According to WC, the (001) surface of MgO [Fm-3m] (10.5 Å film) (remark: doubtful: it includes the strain energy of another functional's geometry) has a surface energy σ of 0.97 J/m². As measured, the (001) surface of MgO (Fm-3m) has a surface energy of 1.15 J/m² (rock-salt, (001) face).